Within r²SCAN+rVV10, Na6I5Cl [No. 12] is found to have a mean Bader charge (Na) of 0.87 e, a mean Bader charge (I) of -0.86 e and a mean Bader charge (Cl) of -0.91 e.
Within r2SCAN, Fe3Ni4Al intermetallic [No. 139] is found to have a plasma frequency of 6.04 eV, a rms Fermi velocity of 5.84 ×10⁵ m/s, a resistivity times mean free path of 9.26 ×10⁻¹⁶ Ω m², a lowest plasma frequency of 6.01 eV, a highest plasma frequency of 6.11 eV and a resistivity times mean free path along best axis of 9.01 ×10⁻¹⁶ Ω m².
Within r2SCAN, Ti4InGaN2 [P-6m2] is found to have an interband ε2 (0.5 eV) of 40, an interband ε2 (0.75 eV) of 33, an interband ε2 (1 eV) of 31, an interband ε2 (1.25 eV) of 25, an interband ε2 (1.5 eV) of 23 and an interband ε2 (2 eV) of 24.
Eu2AgTe4 (europium silver telluride) [No. 115] was studied in r²SCAN+rVV10, where its volume equals 29.7 Å³ per atom.
Within r2SCAN, VCr3Ir4 intermetallic [No. 139] is found to have an electrons per atom (filled shells, V 3d) of 3.8, a band centre from the Fermi level (filled shells, V 3d) of -2.47 eV, an electrons per atom (filled shells, Cr 3d) of 5.0, a band centre from the Fermi level (filled shells, Cr 3d) of -2.08 eV, an electrons per atom (filled shells, Ir 5d) of 7.9 and a band centre from the Fermi level (filled shells, Ir 5d) of -3.33 eV.
Within r2SCAN, RhCu5Au6 intermetallic [No. 71] is found to have an electrons per atom (filled shells, Rh 4d) of 8.6, a band centre from the Fermi level (filled shells, Rh 4d) of -1.66 eV, an electrons per atom (filled shells, Cu 3d) of 9.8, a band centre from the Fermi level (filled shells, Cu 3d) of -2.45 eV, an electrons per atom (filled shells, Au 5d) of 9.7 and a band centre from the Fermi level (filled shells, Au 5d) of -4.71 eV.
CeNp3O8 (cerium neptunium oxide) [No. 65] was studied in r2SCAN, where its mean electron effective mass equals 13.00 electron masses.
Ti3Se3S [No. 176] was studied in r2SCAN, where its colour CIELAB (L*) equals 66, its colour CIELAB (a*) equals -6, its colour CIELAB (b*) equals 8 and its colour CIELAB (C*) equals 10.
Y3Cu2Zn7 intermetallic [No. 166] was studied in r2SCAN, where its mean Bader basin volume (Y) equals 16.5 Å³, its mean Bader basin volume (Cu) equals 15.7 Å³ and its mean Bader basin volume (Zn) equals 18.1 Å³.
Within r2SCAN, VCr3Pt12 [P4/mmm] is found to have a volume of 14.8 Å³ per atom.
Within r²SCAN+rVV10 shifted to the HSE06 gap, Pb2CeF8 (lead cerium fluoride) [No. 12] is found to have a refractive index at 589 nm (along b) of 1.92, a refractive index at 589 nm (at 54° from c) of 1.97 and a refractive index at 589 nm (at 34° from a) of 2.02.
CrWO4 (chromium tungsten oxide) [No. 65] was studied in r²SCAN+U, where its mean Bader charge (Cr) equals 1.94 e, its mean Bader charge (W) equals 2.91 e and its mean Bader charge (O) equals -1.21 e.
Within r2SCAN, Ca2Ag2Si (calcium silver silicide) [No. 71] is found to have a unscreened plasma energy of free electrons of 3.03 eV, a least unscreened plasma energy over polarisations of 2.44 eV, a lowest plasmon of 11.63 eV, a plasmonic quality −ε1/ε2 at 633 nm of 0.29, a sunlight absorbed by an opaque piece of 44 % and a daylight through a 10 nm film of 26 %.
PbSnGeBr6 [No. 102] was studied in r²SCAN+rVV10, where its mean Bader basin volume (Pb) equals 25.4 Å³, its mean Bader basin volume (Sn) equals 23.4 Å³, its mean Bader basin volume (Ge) equals 17.6 Å³ and its mean Bader basin volume (Br) equals 39.9 Å³.
C14H8Br2 [No. 15] was studied in HSE06, where its theoretical band gap equals 3.56 eV.
Within HSE06, stannite copper zinc germanium selenide is found to have a theoretical band gap of 0.81 eV. In experiments on Cu2ZnGeSe4 (phase not stated), the band gap is 1.6 eV (direct).
Within r2SCAN, ordered Zr0.5Ti0.5AgGe2 [No. 99] is found to have a bulk modulus of 115 GPa.
SbAsSe3 [No. 62] was studied in r²SCAN+rVV10, where its hole mass (along b) equals 0.77 m_e, its hole mass (along c) equals 0.77 m_e and its hole mass (along a) equals 0.80 m_e.
Within r²SCAN+U, SrNpO3 (strontium neptunium oxide) [No. 74] is found to have an energy above hull of 26 meV/atom and a density of 7.68 g/cm³.
AgCuAs2Se4 [No. 42] was studied in r²SCAN+rVV10, where its unscreened plasma energy of free electrons equals 2.49 eV, its least unscreened plasma energy over polarisations equals 1.20 eV, its lowest plasmon equals 17.76 eV, its plasmonic quality −ε1/ε2 at 633 nm equals 0.51, its sunlight absorbed by an opaque piece equals 38 % and its daylight through a 10 nm film equals 35 %.
The 193Ir Mössbauer parameters of ScIr2Si (scandium iridium silicide) [No. 63] was studied in r2SCAN, where its isomer shift against Ir metal (Ir) equals 0.38 mm/s.
CaLa2Mg2 intermetallic [No. 63] was studied in r2SCAN, where its volume equals 32.9 Å³ per atom.
Within r2SCAN, KPb2IrO6 (potassium lead iridium oxide) [No. 58] is found to have an electrons per atom (filled shells, Ir 5d) of 6.2, a band centre from the Fermi level (filled shells, Ir 5d) of -4.66 eV, an electrons per atom (filled shells, O 2p) of 4.9 and a band centre from the Fermi level (filled shells, O 2p) of -3.44 eV.
cadmium tin arsenide [No. 115] was studied in r²SCAN+rVV10, where its states at Fermi level with spin-orbit coupling equals 0.009 per eV per atom.